Calculated properties

At the r²SCAN level, Ca3Ba2Si7 (P-62m) shows a wavelength of the reflectance dip of 620 nm and a dip reflectance of 33 %.
According to r2SCAN+rVV10, Cs2LiScBr6 (R-3m) has a heat of formation of -2.03 eV/atom.
At the r²SCAN level, Ca2MnPd7P3 (I-4m2) shows a heat of formation of -0.84 eV/atom.
At the HSE level, CuKRb2O2 (Pnnm) shows a theoretical smallest direct gap of 2.92 eV and a theoretical energy gap including spin-orbit interaction of 2.78 eV.